Q: What does rVV10 give for monoclinic Fe2Se5Ta2Te (Pm, No. 6) (remark: not the ground state)?
A: The mixing energy relative to FeTaTe3 and FeTaSe3 in the P21/m structure is 10.42 meV atom⁻¹ and the Hill-averaged Poisson ratio is 0.258.